Calculations on Cd5HgS5Te in P3m1 with HSE06 yield a m_e* of 0.13 m_e.
With HSE06, we obtain for Ag2GeMgS4 in I-42m a m_e* of 0.19 m_e.